formula & symmetry & system & method & atomic volume [Å3/atom] \\
\hline
SnTaO2F3 & P21/m & no spin & r2SCAN+rVV10 & 15.4 \\
manganese bromide & C2/m & - & r2SCAN+rVV10 & 26.0 \\
La2Rh9B6 & P6/mmm & - & r²SCAN & 13.9 \\
lutetium chromium selenide (LuCrSe3) & Pnma & - & r2SCAN+rVV10 & 21.1 \\